Computed values

formula  space group  functional  electric field gradient V_zz at K [×10²¹ V/m²]  EFG asymmetry parameter η at the K site  K quadrupolar coupling constant C_Q (absolute value) [MHz]  highest-frequency K NQR line [MHz]  electric field gradient V_zz at Ba [×10²¹ V/m²]  EFG asymmetry parameter η at the Ba site
K2BaNp2S7  I4/mmm  r²SCAN+rVV10  -0.61  0.08  0.896  0.449  -1.31  0.30